crystal, symmetry, theory, result
ScZr2Co3, P4/mmm, DFT (r2SCAN), "ε″ (interband, 3 eV) 18; ε″ (interband, 5 eV) 11"
Zr6MnTe2, P-62m, DFT (r2SCAN), "ε″ (interband, 0.5 eV) 61; ε″ (interband, 0.75 eV) 47; ε″ (interband, 1 eV) 37; ε″ (interband, 1.25 eV) 34; ε″ (interband, 1.5 eV) 31; ε″ (interband, 2 eV) 24"
Zr7Co2Au2, Imm2, DFT (r2SCAN), "ε″ (interband, 0.5 eV) 107; ε″ (interband, 0.75 eV) 57; ε″ (interband, 1 eV) 42; ε″ (interband, 1.25 eV) 37; ε″ (interband, 1.5 eV) 29; ε″ (interband, 2 eV) 19"
UBi, R-3m, r2SCAN+rVV10, "ε″ (interband, 3 eV) 12; ε″ (interband, 5 eV) 12"